Calculated properties

r²SCAN gives Be3BN3 (R3m) a magnetic moment of 0.00 μB per atom.

r²SCAN predicts that Cr₂B (I4/mcm) has a magnetic moment of 0.00 μB per atom.

r²SCAN predicts that AlCaBO₄ (I-4) has a magnetic moment of 0.00 μB per atom.

r2SCANh predicts that Ga₂Si₂O₇ (P2₁/c) has a magnetic moment of 0.00 μB per atom.